Computed values

According to r2SCAN meta-GGA, C2 Ge1 Se3 Y6 in C2/m has a band centre from the Fermi level (filled shells, C 2p) of -1.51 eV, an electrons per atom (filled shells, Se 4p) of 4.7 and a band centre from the Fermi level (filled shells, Se 4p) of -3.74 eV.
According to r2SCAN meta-GGA, Pd4 Ta1 Zr1 in Cmmm has a states at the Fermi level of 0.33 per eV per atom.
According to r2SCAN meta-GGA, Sr3Zn2Sn7 in Cmmm has a theoretical band gap of 0.0 eV.
At the r2SCAN meta-GGA level, Co4 Ga6 La1 in P-6m2 shows a magnetic moment of 0.0 μB per atom.
According to r²SCAN+rVV10, C10H15NO2S in P21 has a hole mass (along a) of 2.3 m_e and a hole mass (along b) of 3.0 m_e.
According to r2SCAN meta-GGA, La1 Pd1 Rh1 Sb1 Sn1 in P4/nmm has an electrons per atom (filled shells, Sb 5s) of 1.5, a band centre from the Fermi level (filled shells, Sb 5s) of -10.28 eV, an electrons per atom (filled shells, Sb 5p) of 3.3 and a band centre from the Fermi level (filled shells, Sb 5p) of -3.80 eV.
According to r2SCAN meta-GGA, C2 Ge1 S3 Y6 in C2/m has a states at the Fermi level per eV per atom of its element (Y 4d) of 0.14, a states at the Fermi level per eV per atom of its element (Ge 4s) of 0.001, a states at the Fermi level per eV per atom of its element (Ge 4p) of 0.29, a states at the Fermi level per eV per atom of its element (C 2p) of 0.018 and a states at the Fermi level per eV per atom of its element (S 3p) of 0.014.
According to r²SCAN+rVV10, Cd1 Np1 Rb1 Te3 in P2$_{1}$/m has an other spins edge below the valence band top of 0.95 eV and an other spins edge above the conduction band bottom of 0.26 eV.
According to r2SCAN meta-GGA, Ge4 Ni3 Rh1 in Pm has an interband ε2 (0.5 eV) of 55, an interband ε2 (0.75 eV) of 23, an interband ε2 (1 eV) of 22, an interband ε2 (1.25 eV) of 25, an interband ε2 (1.5 eV) of 24 and an interband ε2 (2 eV) of 21.
At the r²SCAN+rVV10 shifted to the HSE06 gap level, RbKLi2Te2 in P4mm shows an onset of direct absorption at 1 per μm of 3.29 eV, a theoretical onset above band gap of 0.07 eV, an onset of direct absorption at 10 per μm of 3.83 eV, a direct absorption at 589 nm of 0.00 per μm and an efficiency of an ideal solar cell 0.5 μm thick by direct absorption of 2.2 %.
At the r2SCAN meta-GGA level, sodium monouranate in Pccn shows a nearest neighbours (U–O) of 1.92 Å and a nearest neighbours (Na–O) of 2.30 Å.
At the r²SCAN+U level, Ba1 Cr3 La3 O12 Ti1 in P2/c shows an electron density of states mass of 8.3 m_e, an effective density of conduction states at 300 K of 6e+20 per cm³, a distance to the next conduction band of its spin of 0.00 eV, a hole mass of 8.4 m_e, a hole density of states mass of 9.8 m_e and an effective density of valence states at 300 K of 7.7e+20 per cm³.
According to r2SCAN meta-GGA, As1 Hf1 Ni2 in P6$_{3}$/mmc has a states at the Fermi level of 0.68 per eV per atom.
According to r2SCAN meta-GGA, Ag1 In5 Ti4 in P4/mmm has a states at the Fermi level per eV per atom of its element (Ti 3d) of 1.14, a states at the Fermi level per eV per atom of its element (Ag 4d) of 0.028, a states at the Fermi level per eV per atom of its element (In 5s) of 0.013 and a states at the Fermi level per eV per atom of its element (In 5p) of 0.15.
At the r2SCAN meta-GGA level, cesium dinitramide in Pca2$_{1}$ shows an electrons per atom (filled shells, Cs 5p) of 6.0, a band centre from the valence band top (filled shells, Cs 5p) of -5.46 eV, an electrons per atom (filled shells, N 2p) of 2.2, a band centre from the valence band top (filled shells, N 2p) of -4.99 eV, an electrons per atom (filled shells, O 2p) of 4.4 and a band centre from the valence band top (filled shells, O 2p) of -2.71 eV.
According to r2SCAN meta-GGA, Cu1 Ga1 Pt3 in C2/c has a states at the Fermi level per eV per atom of its element (Pt 5d) of 0.44, a states at the Fermi level per eV per atom of its element (Cu 3d) of 0.18, a states at the Fermi level per eV per atom of its element (Ga 4s) of 0.067 and a states at the Fermi level per eV per atom of its element (Ga 4p) of 0.21.